Simulation summary

formula  symmetry  case  theory  result  expt.
CGeSi₂  P4̄m2, #115  under 10 GPa pressure  HSE  calculated E_g 0.0 eV  -
Ba₄GeS₇SeSn  P1, #1  -  HSE  average electron effective mass 0.51 m_0  -
AgCs₂Se₄Ta  Fddd, #70  +2% strain applied along the [010] axis  sX-LDA  calculated direct gap E_g,dir 2.715 eV  -
GaLaSnY  Amm2, #38  -  r²SCAN  bulk resistivity at room temperature 68 μΩ·cm  -
MgO  P42/mnm  -  SOGGA  static k value 6  MgO (Fm-3m): static permittivity 9.65
BSe  R-3m  -0.8% biaxial strain in the (0001) plane  rev-vdW-DF2  min. optical phonon freq. at Γ (imag. as negative) 126.8 1/cm; average lattice thermal conductivity at 300 K 73.50 W/(m K); phonon thermal conductivity perpendicular to the c-axis at 300 K 108.8 W/(m K); average lattice thermal conductivity of the isotopically pure crystal at 300 K 146.7 W/(m K)  -
As₂Au₆O₆SSe  R3, #146  -  MACE-MPA-0 (machine-learned potential)  incompressibility 27 GPa  -
Bi₂Te₅  C2/m, #12  -  LDA  E_form 0.0 eV atom⁻¹  -
Cl₂Cs₂F₂KRb  P2/m, #10  -  PBEsol+D3(BJ)  E_form -2.5 eV atom⁻¹  -
CaO₄S  I4₁/amd, #141  -  r²SCAN  E_form -2.4 eV atom⁻¹  CaO4S (Cmcm): formation enthalpy -1418 kJ/mol (298 K)
Be₄CdTe₅  I4̄m2, #119  -  PET-OMat-S (machine-learned potential)  Hill-averaged shear modulus G_H 30.05 GPa; polycrystalline Young's modulus (Hill) 75.17 GPa; single-crystal elastic constant C11 94.35 GPa; single-crystal elastic constant C12 17.86 GPa; single-crystal elastic constant C13 35.96 GPa; single-crystal elastic constant C33 84.23 GPa  -
AuCuGaLa  R3m, #160  -  MACE-MPA-0 (machine-learned potential)  E_form -0.5 eV atom⁻¹  -
C₂MoTi  R3m, #160  -  r²SCAN  N(E) within ~0.2 eV of E_F 0.049 states/eV per atom  -
NbTaV  Imma, #74  -  SevenNet-0 (machine-learned potential)  mean atomic volume 17 Å^3/atom  -
ZrZnAg  I4mm  -  PET-OMAD-S (machine-learned potential)  single-crystal elastic constant C44 71.00 GPa; Hill-averaged Poisson ratio 0.351  -
AuI₂Rb₃  I4/mmm, #139  -  PET-MAD-S 1.6 (machine-learned potential)  Hill-averaged shear modulus G_H 5.68 GPa; polycrystalline Young's modulus (Hill) 14.36 GPa; single-crystal elastic constant C11 17.97 GPa; single-crystal elastic constant C12 11.03 GPa; single-crystal elastic constant C13 1.54 GPa; single-crystal elastic constant C33 26.97 GPa  -